Computed values

- Li2PtI6O18 (space group P3, No. 143), chlorine replacing oxygen (ClO), Wyckoff 3d, x = 0.22, y = 0.12, z = 0.22, chemical potentials from the competing phases the host would decompose into: r2SCAN with HSE06 band edges (remark: further charges may be stable) formation energy at the VBM for charge state +1 0.38 eV